First-principles data

Within B2GP-PLYP-D3(BJ)//ωB97X-D3(BJ), the reaction GeH2(PH3)(g) + e⁻ → GeH2⁻(g) + PH3(g) (remark: not checked against measurements) is found to have a thermochemical threshold energy at 0 K of -0.14 eV.
the gas-phase dissociative ionization e⁻ + Mg(NH2)(OiPr) → Mg(NH2) + OiPr⁺ (rearranged) + 2 e⁻ was studied in r2SCAN-D4//ωB97X-D3(BJ) (remark: not checked against measurements), where its thermochemical threshold energy at 0 K equals 9.58 eV.